r2SCAN predicts that La2MgSnN (space group P4/mmm) has an unscreened free-carrier plasma energy ħω_p of 3.52 eV, a minimum unscreened plasma energy over polarizations of 3.39 eV, an energy of the lowest plasmon mode of 10.17 eV, a solar absorptance α_s (opaque) of 55 %, a daylight transmission at 10 nm thickness of 32 % and a hyperbolic bandwidth of 0.00 eV.